DFT results

| Crystal | Case | Functional | Shortest adsorbate–surface Br–Al distance [Å] | Shortest adsorbate–surface Ti–Ni distance [Å] | Largest Br-Ti bond length change upon adsorption [Å] |
|---|---|---|---|---|---|
| TiBr4 adsorbed at the bare (110) facet of NiAl | intact molecule, surface coverage 1.08 nm^-2 | r2SCAN+rVV10 | 2.62 | 2.26 | 0.214 |